First-principles data

When Li2WO4·H2O [P21, #4] is calculated with r2SCAN+rVV10, the ΔHf is -2.01 eV atom⁻¹.

We ran PBE on ScNi3B2 [P6/mmm] and found that its ΔHf is -0.49 eV atom⁻¹.

We ran r2SCAN on KBa2IO6 [P21/c] and found that its ΔHf is -1.94 eV atom⁻¹.

We ran r2SCAN+U on Ca3UO6 [P21/c] and found that its ΔHf is -3.40 eV atom⁻¹. Experiment gives Ca3UO6 (phase not stated) a formation enthalpy of -3305.4 kJ/mol (298.15 K, solution calorimetry).